First-principles data

1. ordered Mg₀.₂₅Zn₀.₇₅O (P4̄3m), uniaxially strained by -4.5% along [001]: MACE-MPA-0 (machine-learned potential) mean atomic volume 12.2 A^3/atom
2. In₄N₂PAs (I4̄), -1.5% (001) biaxial strain: PET-OMAD-S (machine-learned potential) mean atomic volume 20.1 A^3/atom